DFT results

Task: estimate the rev-vdW-DF2 result for Ge₈S₂Se₅Te (Pm).
Answer: E_form -0.3 eV per atom

Q: What does PBE+D3 give for Sn₃GeO₈ (P2/m)?
A: The E_form is -1.4 eV per atom.

Q: What does PET-MAD-S 1.6 (machine-learned potential) give for Al₄PAs₃ (R3m)?
A: The E_form is -0.6 eV per atom.

Task: estimate the TPSS result for CsAuSe (Cmcm).
Answer: E_form -0.7 eV per atom